DFT results

Formula, Space group, Functional, Result
Y2Sn3Sb, "I41/amd, #141", r²SCAN, absorption of a small sphere in water (400 to 700 nm) 16 μm²/μm³; absorption of a small sphere in water (700 to 1350 nm) 4.7 μm²/μm³
CdBeSe2, "Pmc21, #26", r2SCAN shifted to the HSE06 gap, refractive index at 589 nm (along a) 2.54; refractive index at 589 nm (along b) 2.62; refractive index at 589 nm (along c) 2.60
Tl4Bi3MnS8, R-3m, r2SCAN+rVV10, net moment 0.27 μB per atom
Pd5AuIn6, Cmmm, r²SCAN, states at Fermi level with spin-orbit coupling 0.31 per eV per atom